Computed values

We ran DFT (PBEsol) on LaY2TiO6 (P3m1) and found that its net moment is 0.10 μB/atom. We ran DFT (PBE) on Na2VF6 (P-3m1) and found that its net moment is 0.11 μB/atom. When PbSrCrBiSe6 (F-43m) (on the lattice of BaSrCrBiSe6) is calculated with WC, the net moment is 0.27 μB/atom. We ran DFT (PBE) on VSSe (P-6m2) and found that its net moment is 0.25 μB/atom. When MnHfO3 (#161) (+1.5% biaxial strain in the (0001) plane, other dimensions held) is calculated with DFT (PBE), the net moment is 0.00 μB/atom. We ran rVV10 on Ni5FeSn2 (Amm2) (at 15 GPa) and found that its net moment is 0.30 μB/atom. When FeTa2VO8 (#44) is calculated with PBE+U, the net moment is 0.25 μB/atom. We ran DFT (PBEsol) on SrMn2BiO6 (#107) (spins ferromagnetic) and found that its net moment is 0.70 μB/atom.